First-principles data

Calculations on a neutral potassium antisite on the gold site in AuBi<sub>2</sub>K<sub>5</sub> (space group R-3m) (32-atom cell) with HSE (remark: doubtful) yield a calculated widest gap near the Fermi level of 0.774 eV and a calculated gap between filled and empty levels of 0.774 eV.
With DD-RSH-CAM, we obtain for CaMgZn2Se4 (space group Amm2) a calculated band gap of 3.30 eV.
Calculations on a (11-20)-oriented surface of CsHSe (space group R3m) (14.0 Å film) with GGA-PBEsol yield a distance between the film's outermost nuclei of 12.03 Å and a shortest distance between two atoms of 1.484 Å.
Calculations on a tantalum-for-molybdenum substitution (site 3 of 3) in Mo<sub>3</sub>Se<sub>4</sub>Te<sub>4</sub>W (space group Pmm2) (1 in 6) with AK13 yield a net spin moment of the cell of 1 μB and a largest spin moment on one atom of 0.472 μB.